Task: estimate the HSE06 result for MgSbSe₂I (C2/m, no. 12) (+1.6% uniaxial strain along [100]).
Answer: computed band gap 1.9 eV

Q: What does r2SCAN give for OsGa₃ (P4₂/mnm, no. 136)?
A: The computed smallest direct gap is 1.098 eV.

Q: What does r2SCAN+D3(BJ) give for TaV₂S₅Se (P3m1, no. 156) (remark: doubtful)?
A: The lowest optical phonon at the zone centre (negative if imaginary) is 22.57 cm⁻¹.

Task: estimate the PBEsol result for Cu₃Sn (P6₃/mmc, no. 194) (+2% biaxial strain in the (0001) plane) (remark: doubtful).
Answer: energy relative to the unstrained cell 5.813 meV/atom